Simulation summary

Compound & System & Functional & Remark & Result \\
\hline
a-TiSi$_2$O$_6$ & reaction Ti-O + H2O → Ti-OH + H-O of one molecule with one Ti-O bond, one typical bond, r(Ti–O) = 1.79 Å, CN(attacked Ti) = 4 O, CN(leaving O) = 1 Si + 1 Ti, θ at O = 165° relative to the bond & r²SCAN+rVV10 & a learned potential made the glass; other bonds change too; counted from a lower form of the glass & ZPE(pre-reaction complex) − ZPE(free molecule) − ZPE(empty glass) 0.12 eV \\
organosilicate glass (SiCOH) with CH2 as a quarter of its bridges (modelled as Si32C16O48H32) & reaction Si-C + HCl → Si-Cl + H-C of one molecule with one Si-C bond, at one 1.85 Å bond picked as typical, with the attacked Si bonded to 2 O and 2 C, and the leaving C to 2 H and 2 Si at angles of 110°, 110° and 111° to the bond & r²SCAN+rVV10 & the glass is a bond-switching model & ZPE(pre-reaction complex) − ZPE(free molecule) − ZPE(empty glass) 0.04 eV; ZPE correction to the TS energy (relative to the gas-phase molecule and the empty glass) 0.07 eV; ΔZPE of reaction (vs. free molecule + bare glass) 0.16 eV \\
hydrogenated amorphous silicon carbon nitride (SiCN:H) with 39 at.% H (model composition Si$_{36}$N$_{22}$C$_{28}$H$_{54}$) & reaction Si-H + HCl → Si-Cl + H2 of one molecule with one Si-H bond, at one 1.5 Å Si–H bond selected for a low transition-state energy, attacked Si coordinated by 1 H, 2 N and 1 C, leaving H by 1 Si & r²SCAN+rVV10 & the glass is a bond-switching model & ZPE(pre-reaction complex) − ZPE(free molecule) − ZPE(empty glass) 0.06 eV; ZPE correction to the TS energy (relative to the gas-phase molecule and the empty glass) 0.01 eV; ZPE of products minus ZPE of reactants (free gas and empty glass as reactants, by-product removed to the gas phase) -0.10 eV \\
PSG with a 1:8 P:Si atomic ratio (modeled as Si$_{32}$P$_4$O$_{74}$) & reaction P-O + NH3 → P-NH2 + H-O of one molecule with one P-O bond, breaking one 1.58 Å bond picked to give a low-energy product, where the target P has 4 bonds to O and the outgoing O has 1 to P and 1 to Si, meeting at 147° & r²SCAN+rVV10 & the glass is a bond-switching model; other bonds change too & ZPE(pre-reaction complex) − ZPE(free molecule) − ZPE(empty glass) 0.18 eV \\
amorphous GeS2 & reaction S-S + HF → S-F + H-S of one molecule with one S-S bond, at one 2.05 Å bond picked for a low transition state and as typical, with the attacked S bonded to 1 S and 1 Ge, and the leaving S to 1 S and 1 Ge at an angle of 100° to the bond & r²SCAN+rVV10 & a learned potential made the glass & ZPE(pre-reaction complex) − ZPE(free molecule) − ZPE(empty glass) 0.05 eV; ΔZPE of reaction (vs. free molecule + bare glass) 0.01 eV \\
F-doped silicon oxide (SiOF) with 7 at.% F (amorphous Si$_{36}$F$_8$O$_{68}$ model) & reaction Si-F + HBr → Si-Br + HF of one molecule with one Si-F bond, for a single site chosen for its low-energy product, bond length 1.58 Å, the Si under attack bound to 1 F and 3 O and the departing F to 1 Si & r²SCAN+rVV10 & the glass is a bond-switching model & ZPE(pre-reaction complex) − ZPE(free molecule) − ZPE(empty glass) 0.03 eV; ZPE correction to the TS energy (relative to the gas-phase molecule and the empty glass) -0.02 eV; ZPE of products minus ZPE of reactants (free gas and empty glass as reactants, by-product removed to the gas phase) 0.04 eV \\
borophosphosilicate glass (BPSG) with 3 B and 2 P atoms per 14 Si atoms (Si$_{28}$B$_6$P$_4$O$_{75}$ cell) & reaction P-O + H2O → P-OH + H-O of one molecule with one P-O bond, for one 1.57 Å bond taken as typical, with O (linking 1 P and 1 Si at 127°) displaced from the attacked P (4-fold coordinated by O) & r²SCAN+rVV10 & the glass is a bond-switching model; other bonds change too & ZPE(pre-reaction complex) − ZPE(free molecule) − ZPE(empty glass) 0.13 eV \\
a-Si$_2$N$_2$O & reaction Si-O + H2 → Si-H + H-O of one molecule with one Si-O bond, one typical bond, r = 1.65 Å, θ(Si–O–Si) = 115°, nearest neighbors of attacked Si: 1 O and 3 N, of leaving O: 2 Si & r²SCAN+rVV10 & a learned potential made the glass & ZPE(pre-reaction complex) − ZPE(free molecule) − ZPE(empty glass) 0.16 eV; ZPE correction to the TS energy (relative to the gas-phase molecule and the empty glass) 0.16 eV \\
amorphous SiBCN network in which 8% of the atoms are hydrogen (simulation cell Si$_{28}$B$_{24}$N$_{54}$C$_8$H$_{10}$) & reaction Si-C + H2 → Si-H + H-C of one molecule with one Si-C bond, for one representative 1.96 Å Si–C bond, attacked Si coordinated by 3 N and 1 C, leaving C by 1 B and 3 Si, at 80°, 108° and 134° to the breaking bond & r²SCAN+rVV10 & the glass is a bond-switching model; this glass's gap and easiest reactions may be those of defects & ZPE(pre-reaction complex) − ZPE(free molecule) − ZPE(empty glass) 0.26 eV \\
a-Hf$_2$Si$_2$O$_5$N$_2$ & reaction Hf-O + H2O → Hf-OH + H-O of one molecule with one Hf-O bond, at one 1.89 Å bond picked as typical, with the attacked Hf bonded to 3 O and 2 N, and the leaving O to 1 Si and 1 Hf at an angle of 157° to the bond & r²SCAN+rVV10 & a learned potential made the glass & ZPE(pre-reaction complex) − ZPE(free molecule) − ZPE(empty glass) 0.11 eV \\
a-ZrO$_2$ & reaction Zr-O + H2O → Zr-OH + H-O of one molecule with one Zr-O bond, a single typical 2.05 Å bond between the attacked Zr (bound to 7 O) and the leaving O (bound to 3 Zr, angles to the bond 98° and 140°) & r²SCAN+rVV10 & a learned potential made the glass; other bonds change too & ZPE(pre-reaction complex) − ZPE(free molecule) − ZPE(empty glass) 0.14 eV \\
amorphous SiO$_2$ containing one OH for every six silicon atoms (simulated as Si$_{36}$O$_{75}$H$_6$) & reaction Si-OH + HCl → Si-Cl + H2O of one molecule with one Si-OH bond, one typical bond, r(Si–O) = 1.62 Å, CN(attacked Si) = 4 O, CN(leaving O) = 1 H + 1 Si, θ at O = 115° relative to the bond & r²SCAN+rVV10 & the glass is a bond-switching model & ZPE(pre-reaction complex) − ZPE(free molecule) − ZPE(empty glass) 0.07 eV; ZPE of products minus ZPE of reactants (free gas and empty glass as reactants, by-product removed to the gas phase) 0.04 eV \\
a-Zn$_2$SiO$_4$ & reaction Si-O + H2O → Si-OH + H-O of one molecule with one Si-O bond, one representative site: d(Si–O) = 1.66 Å, attacked Si neighbors 4 O, leaving O neighbors 2 Si + 1 Zn, ∠Si–O–X = 120°, 121° from this bond & r²SCAN+rVV10 & a learned potential made the glass; other bonds change too; includes a lasting rearrangement of the glass & ZPE(pre-reaction complex) − ZPE(free molecule) − ZPE(empty glass) 0.13 eV; ΔZPE of reaction (vs. free molecule + bare glass) 0.08 eV \\
amorphous Si3N4 & reaction Si-N + NH3 → Si-NH2 + H-N of one molecule with one Si-N bond, at one 1.84 Å bond picked as typical, with the attacked Si bonded to 4 N, and the leaving N to 3 Si at angles of 102° and 118° to the bond & r²SCAN+rVV10 & a learned potential made the glass; other bonds change too; the molecule is no longer intact at the start & ZPE(pre-reaction complex) − ZPE(free molecule) − ZPE(empty glass) 0.21 eV \\
borosilicate glass with four B to 15 Si (modelled as Si30B8O72) & reaction B-O + H2O → B-OH + H-O of one molecule with one B-O bond, at one 1.36 Å bond picked as typical, with the attacked B bonded to 3 O, and the leaving O to 1 B and 1 Si at an angle of 125° to the bond & r²SCAN+rVV10 & the glass is a bond-switching model & ZPE(pre-reaction complex) − ZPE(free molecule) − ZPE(empty glass) 0.12 eV; ZPE correction to the TS energy (relative to the gas-phase molecule and the empty glass) 0.00 eV; ΔZPE of reaction (vs. free molecule + bare glass) 0.09 eV \\
OSG (SiCOH) with two methyl groups per three Si atoms (modeled as Si$_{27}$C$_{18}$O$_{45}$H$_{54}$) & reaction Si-O + HF → Si-F + H-O of one molecule with one Si-O bond, one typical bond, r = 1.63 Å, θ(Si–O–Si) = 145°, nearest neighbors of attacked Si: 3 O and 1 C, of leaving O: 2 Si & r²SCAN+rVV10 & the glass is a bond-switching model & ZPE(pre-reaction complex) − ZPE(free molecule) − ZPE(empty glass) 0.07 eV; ZPE correction to the TS energy (relative to the gas-phase molecule and the empty glass) 0.03 eV; ΔZPE of reaction (vs. free molecule + bare glass) 0.09 eV \\